Formula; Space group; System; Functional; Remark; Surface formation energy [J m-2]
Ga₂AgSc₂ (100) surface; P4/mbm, #127; 13.4 Å thick; r²SCAN; -; 1.59
Ga₂ZnMgBa (100) surface; I4̄m2, #119; 4.5 Å thick; r²SCAN; -; 0.75
Zn₂PdBa (112̄0) surface; R3m, #160; 4.4 Å thick; HSE12s; doubtful: it includes the strain energy of another functional's geometry; 0.65
Ga₃CuSc₂ (112̄0) surface; P3m1, #156; 4.2 Å thick; PET-OMAD-S (machine-learned potential); -; 1.45
TaWSi4; P4/mmm; (110) surface, 9.1 Å film; r²SCAN; -; 2.40
RuHfSb (110) surface; F4̄3m, #216; 4.4 Å thick; HSE; doubtful: it includes the strain energy of another functional's geometry; 1.55
Ga₃Fe₇ (100) surface; C2/m, #12; 12.7 Å thick; BEEF-vdW; doubtful: it includes the strain energy of another functional's geometry; 1.74
Ru₅Zr₄Sc (110) surface; P4/mmm, #123; 4.6 Å thick; r²SCAN; -; 2.15
Zn₃ZrY₂ (101̄0) surface; P3̄m1, #164; 8.4 Å thick; r²SCAN; -; 1.34
RhTiAs (101̄0) surface; P6̄2m, #189; 11.1 Å thick; r²SCAN+SOC; doubtful: it includes the strain energy of another functional's geometry; 1.99
AgPdSc₂ (110) surface; Fm3̄m, #225; 4.7 Å thick; rev-vdW-DF2; doubtful: it includes the strain energy of another functional's geometry; 1.27
NbBa₂Li₃N₄ (001) surface; C2/c, #15; 14.3 Å thick; optB88-vdW; doubtful: it includes the strain energy of another functional's geometry; 1.09